Formula; Space group; Theory; Remark; Result
tetragonal NbO(AsO4); P4/n; r²SCAN; -; "modulus of rigidity (G) 53.9 GPa; elastic modulus (E) 124 GPa; Poisson's ratio (μ) 0.15; ρ 4.67 g/cm³; modulus of hydrostatic compression 58.4 GPa; AU 0.54"
monoclinic CuInW2O8; C2/c; r²SCAN; -; effective mass of electrons 1.90 m_e
rhombohedral CsPbSeF; R-3m; r2SCAN+rVV10; -; effective mass of electrons 1.20 m_e
tetragonal TmAgTe2; -; r2SCAN+rVV10; -; "conduction-band effective mass parallel to the ab plane 0.93 m_e; electron effective mass along [001] 0.27 m_e"
rhombohedral Ba3SrRhO6; R-3c; r²SCAN; -; "magnitude of the O quadrupole coupling constant 6.20 MHz; position of the highest-frequency peak in the oxygen NQR spectrum 1.86 MHz"
tetragonal MgCdMnCl6; P42nm; r2SCAN+U; -; mean local plus induced spin moment per Mn atom 5 Bohr magnetons
Ti5CuZn2; I4/mmm; r²SCAN; -; "magnitude of the Zn quadrupole coupling constant 13.3 MHz; position of the highest-frequency peak in the zinc NQR spectrum 4.00 MHz"
orthorhombic Y3Ru; Cmcm; r²SCAN; -; "CIE L* 77; CIELAB a* (+ red, − green) 1; CIELAB b* -1; C* (CIELAB color) 1"
orthorhombic YNiIn; Pnma; r²SCAN; -; "Ni–In nearest-neighbor distance 2.65 Å; Y–Ni nearest-neighbor distance 2.86 Å"
Ru2Si; I4/mmm; r²SCAN; -; "interband ε2 at 0.5 eV 54; interband ε2 at 0.75 eV 34; interband ε2 at 1 eV 26; interband ε2 at 1.25 eV 23; interband ε2 at 1.5 eV 27; interband ε2 at 2 eV 28"
trigonal CsRuInH6; P312; r²SCAN; -; "energy above the hull (EAH) 12 meV per atom; atomisation energy per atom 2.79 eV per atom; ρ 4.50 g/cm³"
rhombohedral MgAu12Al6; R-3; r²SCAN; -; "Au 5d projected DOS at the Fermi level (states/eV per Au atom) 0.074; Al 3p projected DOS at the Fermi level (states/eV per Al atom) 0.34"
orthorhombic Sc2CuN; Cmcm; r²SCAN; -; V/N 14.4 Å^3/atom
monoclinic Ba4RhO; P2/m; r2SCAN+rVV10; -; "EFG Vzz (Rh) 6.47 ×10²¹ V/m²; ηQ(Rh) 0.05; EFG Vzz (O) -1.71 ×10²¹ V/m²; ηQ(O) 0.14; magnitude of the O quadrupole coupling constant 1.06 MHz; position of the highest-frequency peak in the oxygen NQR spectrum 0.317 MHz"
monoclinic Sn2AsSe4; Cc; r2SCAN+rVV10; -; "Sn 5s orbital occupancy per atom 1.7; occupied Sn 5s band centre relative to EF -6.34 eV; Sn 5p orbital occupancy per atom 1.8; As 4s orbital occupancy per atom 1.9; occupied As 4s band centre relative to EF -10.87 eV; As 4p orbital occupancy per atom 2.8"
orthorhombic Fe10OF19; Amm2; HSE06; -; "magnitude of the largest Fe magnetic moment within atomic spheres 3.89 Bohr magnetons; magnitude of the largest O magnetic moment within atomic spheres 0.13 Bohr magnetons"
La2Pd4ZnAs3; P-4m2; r²SCAN; -; "interband ε2 at 3 eV 10; interband ε2 at 5 eV 7.3"
Ti3CrCo2; Cmmm; r²SCAN; -; "Ti 3d projected DOS at the Fermi level (states/eV per Ti atom) 0.66; Cr 3d projected DOS at the Fermi level (states/eV per Cr atom) 1.10; Co 3d projected DOS at the Fermi level (states/eV per Co atom) 0.34"
orthorhombic PmAcS3; Pnma; HSE06; 4f levels left out; "theoretical minimum direct band gap 1.83 eV; theoretical electronic band gap Eg with SOC included 1.78 eV; theoretical Eg^dir (with SOC) 1.78 eV"
Cu3MnS4; I-42m; r²SCAN; -; "Drude plasma frequency 3.92 eV; RMS Fermi velocity 4.83 ×10⁵ m/s; ρλ 16.2 ×10⁻¹⁶ Ω m²; smallest principal plasma frequency 3.84 eV; maximum Drude plasma frequency 3.97 eV; best-axis ρλ 15.8 ×10⁻¹⁶ Ω m²"
monoclinic PtSeS; P21/m; r2SCAN + spin-orbit coupling; -; "valence-band spin-splitting energy 0.00 meV; spin-splitting parameter α of the valence band 0.00 eV Å; conduction-electron spin splitting 0.00 meV; spin-splitting strength α in the conduction band 0.00 eV Å"
monoclinic Na2MnCrTe4; P2/m; r2SCAN+rVV10; -; "mean atoms-in-molecules (AIM) basin volume for Na 10.1 Å^3; mean atoms-in-molecules (AIM) basin volume for Mn 13.1 Å^3; mean atoms-in-molecules (AIM) basin volume for Cr 12.4 Å^3; mean atoms-in-molecules (AIM) basin volume for Te 41.1 Å^3"
trigonal Zr2Ir12Si7; P-3; r²SCAN; -; "Ir–Si nearest-neighbor distance 2.32 Å; Zr–Si nearest-neighbor distance 3.01 Å"
monoclinic Ca3La2Si4; P21/c; r²SCAN; -; "mean atoms-in-molecules (AIM) basin volume for Ca 14.7 Å^3; mean atoms-in-molecules (AIM) basin volume for La 25.9 Å^3; mean atoms-in-molecules (AIM) basin volume for Si 35.0 Å^3"
monoclinic Ba6Pt2AsI3; C2/m; r2SCAN+rVV10; -; formation enthalpy -1.42 eV per atom
tetragonal Ra3Tc2O7; I4/mmm; r²SCAN; -; V/N 15.3 Å^3/atom
rhombohedral Ba2PdGa; R3m; r2SCAN+rVV10; -; "Drude plasma frequency 2.69 eV; RMS Fermi velocity 3.76 ×10⁵ m/s; ρλ 30.7 ×10⁻¹⁶ Ω m²; smallest principal plasma frequency 1.95 eV; maximum Drude plasma frequency 3.00 eV; best-axis ρλ 25.5 ×10⁻¹⁶ Ω m²"
monoclinic C4H2KN3O; P21/c; r2SCAN+rVV10; -; "N 2p orbital occupancy per atom 3.8; centroid of the occupied N 2p PDOS (E_VBM = 0) -4.06 eV; H 1s orbital occupancy per atom 0.5; centroid of the occupied H 1s PDOS (E_VBM = 0) -8.05 eV"
rhombohedral Mg6Ga8Al; R-3; r²SCAN; -; "interband ε2 at 3 eV 9.9; interband ε2 at 5 eV 2.6"
monoclinic C4H8CuN2O6; P21/c; r2SCAN+rVV10; -; "Pugh's ratio B/G 3.31; vl 3.86 km s⁻¹; vt 1.79 km s⁻¹; mean acoustic wave velocity 2.02 km s⁻¹; θD 276 K; minimum lattice contribution to the thermal conductivity 0.88 W/(m K)"
rhombohedral Gd2AuAl6Si4; R-3m; r²SCAN; -; bulk modulus B 88 GPa
orthorhombic CsLi2I2Cl; Cmcm; HSE06; -; "theoretical minimum direct band gap 5.26 eV; theoretical electronic band gap Eg with SOC included 4.97 eV; theoretical Eg^dir (with SOC) 4.97 eV"